Calculated properties

compound	case	theory	result
gaseous Al(NCO)2	name: bis(isocyanato)aluminium	ωB97M-V//ωB97X-D3(BJ)	weight of Al-centered 3s orbitals in the relaxed anion's excess-electron orbital 56 %; weight of Al-centered 3p orbitals in the relaxed anion's excess-electron orbital 24 %; weight of N-centered 2p orbitals in the relaxed anion's excess-electron orbital 6 %; weight of the relaxed anion's excess-electron orbital outside the span of the occupied free-atom shells 4 %; excess-electron orbital RMS radius (optimised anion) 2.0 Å
gaseous AlCl(NHtBu)	name: (tert-butylamido)chloroaluminium	ωB97M-V//ωB97X-D3(BJ)	weight of Al-centered 3s orbitals in the relaxed anion's excess-electron orbital 50 %; weight of Al-centered 3p orbitals in the relaxed anion's excess-electron orbital 25 %; weight of Cl-centered 3p orbitals in the relaxed anion's excess-electron orbital 9 %; weight of N-centered 2p orbitals in the relaxed anion's excess-electron orbital 4 %; weight of the relaxed anion's excess-electron orbital outside the span of the occupied free-atom shells 6 %; excess-electron orbital RMS radius (optimised anion) 2.0 Å
gaseous AlMeBr	name: bromo(methyl)aluminium	ωB97M-V//ωB97X-D3(BJ)	weight of Al-centered 3s orbitals in the relaxed anion's excess-electron orbital 40 %; weight of Al-centered 3p orbitals in the relaxed anion's excess-electron orbital 27 %; weight of C-centered 2p orbitals in the relaxed anion's excess-electron orbital 12 %; weight of Br-centered 4p orbitals in the relaxed anion's excess-electron orbital 8 %; weight of the relaxed anion's excess-electron orbital outside the span of the occupied free-atom shells 7 %; excess-electron orbital RMS radius (optimised anion) 2.1 Å
gaseous Al(OiPr)2	name: diisopropoxoaluminium	ωB97M-V//ωB97X-D3(BJ)	weight of Al-centered 3s orbitals in the relaxed anion's excess-electron orbital 51 %; weight of Al-centered 3p orbitals in the relaxed anion's excess-electron orbital 28 %; weight of O-centered 2p orbitals in the relaxed anion's excess-electron orbital 10 %; weight of the relaxed anion's excess-electron orbital outside the span of the occupied free-atom shells 5 %; excess-electron orbital RMS radius (optimised anion) 1.9 Å
gaseous AlCl(OSiMe3)	name: chloro(trimethylsiloxo)aluminium	ωB97M-V//ωB97X-D3(BJ)	weight of Al-centered 3s orbitals in the relaxed anion's excess-electron orbital 53 %; weight of Al-centered 3p orbitals in the relaxed anion's excess-electron orbital 23 %; weight of Cl-centered 3p orbitals in the relaxed anion's excess-electron orbital 12 %; weight of the relaxed anion's excess-electron orbital outside the span of the occupied free-atom shells 4 %; excess-electron orbital RMS radius (optimised anion) 2.0 Å
gaseous AlCl2(OPh)	name: dichloro(phenoxo)aluminium	ωB97M-V//ωB97X-D3(BJ)	weight of Al-centered 3s orbitals in the relaxed anion's excess-electron orbital 36 %; weight of Al-centered 3p orbitals in the relaxed anion's excess-electron orbital 35 %; weight of Cl-centered 3p orbitals in the relaxed anion's excess-electron orbital 17 %; weight of the relaxed anion's excess-electron orbital outside the span of the occupied free-atom shells 7 %; excess-electron orbital RMS radius (optimised anion) 1.9 Å
gaseous AlCl(OiPr)	name: chloro(isopropoxo)aluminium	ωB97M-V//ωB97X-D3(BJ)	weight of Al-centered 3s orbitals in the relaxed anion's excess-electron orbital 54 %; weight of Al-centered 3p orbitals in the relaxed anion's excess-electron orbital 23 %; weight of Cl-centered 3p orbitals in the relaxed anion's excess-electron orbital 12 %; weight of the relaxed anion's excess-electron orbital outside the span of the occupied free-atom shells 4 %; excess-electron orbital RMS radius (optimised anion) 2.0 Å
gaseous AlCl3	name: aluminium trichloride	ωB97M-V//ωB97X-D3(BJ)	weight of Al-centered 3s orbitals in the relaxed anion's excess-electron orbital 38 %; weight of Al-centered 3p orbitals in the relaxed anion's excess-electron orbital 28 %; weight of Cl-centered 3p orbitals in the relaxed anion's excess-electron orbital 24 %; weight of the relaxed anion's excess-electron orbital outside the span of the occupied free-atom shells 9 %; excess-electron orbital RMS radius (optimised anion) 2.0 Å
gaseous AlCl2Br	name: bromodichloroaluminium	ωB97M-V//ωB97X-D3(BJ)	weight of Al-centered 3s orbitals in the relaxed anion's excess-electron orbital 38 %; weight of Al-centered 3p orbitals in the relaxed anion's excess-electron orbital 27 %; weight of Cl-centered 3p orbitals in the relaxed anion's excess-electron orbital 16 %; weight of Br-centered 4p orbitals in the relaxed anion's excess-electron orbital 10 %; weight of the relaxed anion's excess-electron orbital outside the span of the occupied free-atom shells 9 %; excess-electron orbital RMS radius (optimised anion) 2.1 Å
gaseous Al(SiH3)Cl	name: chloro(silyl)aluminium	ωB97M-V//ωB97X-D3(BJ)	weight of Al-centered 3s orbitals in the relaxed anion's excess-electron orbital 32 %; weight of Al-centered 3p orbitals in the relaxed anion's excess-electron orbital 30 %; weight of Si-centered 3p orbitals in the relaxed anion's excess-electron orbital 16 %; weight of Cl-centered 3p orbitals in the relaxed anion's excess-electron orbital 6 %; weight of H-centered 1s orbitals in the relaxed anion's excess-electron orbital 5 %; weight of Si-centered 3s orbitals in the relaxed anion's excess-electron orbital 5 %
gaseous AlCl(SMe)	name: chloro(methanethiolato)aluminium	ωB97M-V//ωB97X-D3(BJ)	weight of Al-centered 3s orbitals in the relaxed anion's excess-electron orbital 45 %; weight of Al-centered 3p orbitals in the relaxed anion's excess-electron orbital 22 %; weight of S-centered 3p orbitals in the relaxed anion's excess-electron orbital 18 %; weight of Cl-centered 3p orbitals in the relaxed anion's excess-electron orbital 8 %; weight of the relaxed anion's excess-electron orbital outside the span of the occupied free-atom shells 6 %; excess-electron orbital RMS radius (optimised anion) 2.1 Å
gaseous AlF(OH)	name: fluoro(hydroxo)aluminium	ωB97M-V//ωB97X-D3(BJ)	weight of Al-centered 3s orbitals in the relaxed anion's excess-electron orbital 57 %; weight of Al-centered 3p orbitals in the relaxed anion's excess-electron orbital 18 %; weight of O-centered 2p orbitals in the relaxed anion's excess-electron orbital 10 %; weight of F-centered 2p orbitals in the relaxed anion's excess-electron orbital 5 %; weight of the relaxed anion's excess-electron orbital outside the span of the occupied free-atom shells 9 %; excess-electron orbital RMS radius (optimised anion) 1.9 Å